DFT results

Within DFT-HSE06, MnSnTeO6 (#163) is found to have a computed Eg of 2.9 eV.